Calculated properties

## TiSi₂O₆ with an amorphous structure, one Ne atom, at one cell's bottleneck, in a ring of 3 Ti, 4 Si and 7 O atoms, centred 2.22 Å from the nearest atom of the undisturbed glass, closest contact Ne to O 2.40 Å, at the transition state
r2SCAN+rVV10 results
remark: a learned potential made the glass
QTAIM charge of Ne: -0.03 e
greatest distance moved by any atom of the glass: 0.19 Å
host strain energy: 0.13 eV